First-principles data

Sn4CoOs (space group I422, No. 97) by MVS → average DOS within approximately ±0.2 eV of the Fermi level 0.515 states/eV per atom
CSe2 (space group Cmce), at 6 GPa by r2SCAN+rVV10 → maximum distance from C to its first-shell neighbors 1.691 Å, volumetric strain -26.05 %
Zn2Cd5STe6 (space group Cm, No. 8) by r2SCAN → harmonic average of the effective mass of holes over crystal directions 0.236 m0
delta-TaN (space group Fm-3m), at 2.5 GPa by OFR2 → average DOS within approximately ±0.2 eV of the Fermi level 0.412 states/eV per atom, mean Fermi velocity ⟨vF⟩ 9.859 10⁵ m/s
CaAg2SiS4 (space group Pmn21, No. 31) by HSE06 → calculated smallest direct gap 3.268 eV
Ir2Ti (space group Cmcm, No. 63) by r2SCAN → average DOS within approximately ±0.2 eV of the Fermi level 0.931 states/eV per atom
Pt6Sc2B (space group Fm-3m, No. 225) by WC (remark: doubtful: the average over energy may be far from the value at the Fermi level itself, and can even change the other way) → average DOS within approximately ±0.2 eV of the Fermi level 0.717 states/eV per atom
InAu2Zr3 (space group P4/mmm, No. 123), uniaxially strained by +2% along [001] by LDA+SOC → average DOS within approximately ±0.2 eV of the Fermi level 0.887 states/eV per atom
K2BrI (space group P4/mmm, No. 123) by PBEsol+D3 (remark: without LO-TO splitting) → highest phonon wavenumber at q = 0 (without LO–TO splitting) 150 cm⁻¹
sodium bismuth sulfide (NaBiS2) (space group I41/amd, No. 141) by BLYP (remark: doubtful: it includes the strain energy of another functional's geometry) → relative energy vs. the R-3m polymorph 30.31 meV per atom
thiourea (CH4N2S) (space group Pnma, No. 62), uniaxially strained by +2.4% along [001] by HSE06+BSE → exciton binding energy (lowest direct state) 1.550 eV, lowest dipole-allowed exciton energy 3.718 eV, BSE refractive index at 589 nm 1.969
calcium hydride (CaH2) (space group Fm-3m, No. 225), (001)-plane biaxial strain: +1%, cell clamped out of plane by HSE06 → calculated smallest direct gap 4.171 eV, strain energy 0.895 meV per atom, mean in-plane stress σ∥ (positive = tensile) 1.136 GPa
Rh5Fe (space group P4/mmm) by MACE-MPA-0 (machine-learned potential) (remark: not the ground state) → cell volume per atom 13.9 Å3/atom
Be5Hg3S7Se (space group P3m1, No. 156), +1.6% equibiaxial strain in (10-10) by HSE06 → calculated bandgap energy 1.13 eV
CoTa (space group Pm-3m, No. 221) by WC (remark: not the ground state) → total magnetic moment per atom 0.84 Bohr magnetons per atom
Zr4Co7Ge6 (space group Im-3m) by PET-OMat-S (machine-learned potential) → ΔHf -0.60 eV atom⁻¹